Calculations on BaLa2O4 (space group Fd-3m) with PBEsol yield a mean electron effective mass of 0.49 electron masses.
Calculations on LaPbSbO6 (space group P312) with PBEsol yield a mean electron effective mass of 0.49 electron masses.
Calculations on Sb2S2Te (space group R3m) with optB86b-vdW yield a mean electron effective mass of 1.04 electron masses.
Calculations on TlGa3Al2N6 (space group P3m1) with r2SCAN yield a mean electron effective mass of 0.18 electron masses.
Calculations on Ag2ZnBr4 (space group I-4) with r2SCAN yield a mean electron effective mass of 0.29 electron masses.
With r2SCAN, we obtain for Rh4Sb3AsSe4 (space group R3) a mean electron effective mass of 0.35 electron masses.
Calculations on RbIn2TlSe4 (space group P-6m2) with TASK yield a mean electron effective mass of 0.34 electron masses.
With r2SCAN, we obtain for YBS3 (space group C2/m) (remark: doubtful: two programs disagree under PBEsol) a mean electron effective mass of 1.07 electron masses.
Calculations on Al3B2As5 (space group Imm2) with r2SCAN yield a mean electron effective mass of 0.31 electron masses.
Calculations on Al6As5N (space group P31m) with PBEsol yield a mean electron effective mass of 0.13 electron masses.
Calculations on CaLiP (space group P63/mmc) with PBEsol yield a mean electron effective mass of 0.49 electron masses.
Calculations on LiZrRhSn (space group F-43m) with revTPSS yield a mean electron effective mass of 2.57 electron masses.
Calculations on In2S2BrI (space group Cm) with SCAN+rVV10 yield a mean electron effective mass of 0.24 electron masses.
With PBEsol, we obtain for Na2AlH5 (space group P4/mmm) a mean electron effective mass of 0.43 electron masses.
With r2SCAN, we obtain for Ga4SnSb2S (space group I-42m) a mean electron effective mass of 0.04 electron masses.
With BEEF-vdW, we obtain for CdAl4P4Te (space group R3m) a mean electron effective mass of 0.37 electron masses.
With r2SCAN, we obtain for InGaS3 (space group P63/mmc) a mean electron effective mass of 0.07 electron masses.
Calculations on LiCuGa2O4 (space group P-6m2) with HSE06 yield a mean electron effective mass of 0.38 electron masses.
Calculations on CdZn3Se3Te (space group P3m1) with r2SCAN yield a mean electron effective mass of 0.10 electron masses.
Calculations on Ba4SiGeS4Se4 (space group Pm) with LDA yield a mean electron effective mass of 0.52 electron masses.
With SCAN, we obtain for CdZn2S3 (space group I-4m2) a mean electron effective mass of 0.18 electron masses.
With r2SCAN+D3(BJ), we obtain for SnGeAs2 (space group Cm) a mean electron effective mass of 0.10 electron masses.
With r2SCAN, we obtain for ZnTlAlSe3Te (space group P1) (remark: doubtful) a mean electron effective mass of 0.16 electron masses.
With PBEsol, we obtain for LiScAuGa (space group F-43m) a mean electron effective mass of 0.89 electron masses.